DFT results

Task: estimate the r²SCAN+rVV10 result for Mg3PdCu (P213, cubic).
Answer: modulus of rigidity (G) 20 GPa and E 56 GPa

Q: What does r2SCAN meta-GGA give for ScCu4P2 (P42/mnm, tetragonal)?
A: The modulus of rigidity (G) is 62 GPa and the E is 162 GPa.

Q: What does r2SCAN meta-GGA give for LiGd (P4/nmm, tetragonal)?
A: The modulus of rigidity (G) is 15 GPa and the E is 39 GPa.

Task: estimate the r2SCAN meta-GGA result for Fe3Ga4 (C2/m, monoclinic).
Answer: modulus of rigidity (G) 66 GPa and E 169 GPa

Q: What does r2SCAN meta-GGA give for Na5GdMo4O16 (I41/a)?
A: The modulus of rigidity (G) is 23 GPa and the E is 62 GPa.

Q: What does r2SCAN meta-GGA give for Sr2NiSi (R3m, rhombohedral)?
A: The modulus of rigidity (G) is 10 GPa and the E is 26 GPa.

Q: What does r2SCAN meta-GGA give for Ba8Ti3Nb4O24 (P-3m1, trigonal)?
A: The modulus of rigidity (G) is 69 GPa and the E is 176 GPa.

Task: estimate the r2SCAN meta-GGA result for Ru2Be2Al (P4/mbm).
Answer: modulus of rigidity (G) 151 GPa and E 367 GPa

Task: estimate the r²SCAN+rVV10 result for Pr5Ge2Te2 (Cmce, orthorhombic).
Answer: modulus of rigidity (G) 30 GPa and E 75 GPa

Task: estimate the r2SCAN meta-GGA result for ThNi2Zn3 (P6/mmm, hexagonal).
Answer: modulus of rigidity (G) 50 GPa and E 133 GPa

Task: estimate the r²SCAN+rVV10 result for AgBi15Ge16Te48 (C2, monoclinic).
Answer: modulus of rigidity (G) 12 GPa and E 30 GPa

Q: What does r2SCAN meta-GGA give for ScAlN2 (Pna21, orthorhombic)?
A: The modulus of rigidity (G) is 67 GPa and the E is 177 GPa.

Task: estimate the r²SCAN+rVV10 result for double perovskite Ba2MgTeO6.
Answer: modulus of rigidity (G) 84 GPa and E 208 GPa

Q: What does r2SCAN meta-GGA give for Ca3Pd7Si4 (C2/m, monoclinic)?
A: The modulus of rigidity (G) is 44 GPa and the E is 118 GPa.

Q: What does DFT (PBEsol) give for Sc3NiSi3 (C2/m)?
A: The modulus of rigidity (G) is 76 GPa and the E is 188 GPa.

Q: What does r²SCAN+rVV10 give for witherite (BaCO3) (Pnma)?
A: The modulus of rigidity (G) is 24 GPa and the E is 63 GPa.

Task: estimate the r2SCAN meta-GGA result for RhPd2 (I4/mmm).
Answer: modulus of rigidity (G) 89 GPa and E 232 GPa

Task: estimate the DFT (PBEsol) result for CaNbB4 (P6/mmm, hexagonal).
Answer: modulus of rigidity (G) 190 GPa and E 431 GPa

Task: estimate the r2SCAN meta-GGA result for Cu3AsSe4 (P-43m, cubic).
Answer: modulus of rigidity (G) 22 GPa and E 59 GPa
As measured, Cu3AsSe4 (I-42m) has a shear modulus of 25.2 GPa (298 K, ultrasound) and a Young's modulus of 70 GPa (298 K).

Q: What does r2SCAN meta-GGA give for BaIrZn2 (Cmcm)?
A: The modulus of rigidity (G) is 20 GPa and the E is 54 GPa.

Task: estimate the r2SCAN meta-GGA result for AgB3O5 (Pna21).
Answer: modulus of rigidity (G) 59 GPa and E 153 GPa

Q: What does r2SCAN meta-GGA give for TmPd2In (Fm-3m)?
A: The modulus of rigidity (G) is 41 GPa and the E is 110 GPa.

Task: estimate the r2SCAN meta-GGA result for UTi4N4 (I4/m, tetragonal).
Answer: modulus of rigidity (G) 111 GPa and E 282 GPa

Q: What does DFT (PBEsol) give for NiPdSi2 (Pmc21, orthorhombic)?
A: The modulus of rigidity (G) is 75 GPa and the E is 198 GPa.